crystal & symmetry & functional & result & lab value \\
\hline
C$_4$H$_6$S$_4$ & P2$_1$/c, #14 & HSE06 & calculated band gap 1.8 eV & - \\
Ti$_2$NiGa$_2$ & P4/mbm, #127 & r²SCAN & unscreened plasma energy of free electrons 2.14 eV; least unscreened plasma energy over polarisations 1.86 eV; lowest plasmon 16.82 eV; sunlight absorbed by an opaque piece 44 %; daylight through a 10 nm film 20 %; width of hyperbolic range 0.00 eV & - \\
AgFeF5 & C2/c & r2SCAN+U & bulk over shear modulus 1.40; longitudinal sound speed 3.67 km/s; transverse sound speed 2.22 km/s; mean sound speed 2.45 km/s; Debye temperature 302 K; minimum lattice thermal conductivity 0.77 W/(m K) & - \\
hcp Ar & - & r2SCAN+rVV10 & calculated band gap 9.5 eV & Ar (fcc, Fm-3m): band gap 14.19 eV \\
La$_5$Pt$_2$Bi & I4/mcm, #140 & r²SCAN & states at the Fermi level 0.86 per eV per atom & - \\
Tl3BiSc2Te6 & C2/m & r2SCAN+rVV10 & states at Fermi level with spin-orbit coupling 0.04 per eV per atom & - \\
CsK$_2$InBi$_2$ & Ibam, #72 & r2SCAN+rVV10 & volume 45 Å³ per atom & - \\
SrSn$_4$Se$_8$ & R$\bar{3}$m, #166 & r2SCAN+rVV10 & resistivity times mean free path along worst axis 115 ×10⁻¹⁶ Ω m² & - \\
Ca$_2$CoRh$_4$B$_4$ & Fmmm, #69 & r²SCAN & mean Bader charge (Ca) 1.40 e; mean Bader charge (Co) -0.16 e; mean Bader charge (Rh) -0.49 e; mean Bader charge (B) -0.17 e & - \\
PdPtCuSn & I-4m2 & r²SCAN & quadrupole coupling size (Cu) 16.8 MHz; highest NQR line (Cu) 8.39 MHz; field gradient Vzz (Sn) -5.74 ×10²¹ V/m²; field gradient's asymmetry (Sn) 0.00 & - \\
K$_3$Mg$_2$CoF$_9$ & P$\bar{3}$m1, #164 & r2SCAN+U & volume 13 Å³ per atom & - \\
NaLiHSiB3O8 & P21/c & r²SCAN & quadrupole coupling size (Li) 0.061 MHz; highest NQR line (Li) 0.034 MHz; field gradient Vzz (H) 3.82 ×10²¹ V/m²; field gradient's asymmetry (H) 0.08; quadrupole coupling size (H) 0.264 MHz; highest NQR line (H) 0.203 MHz & - \\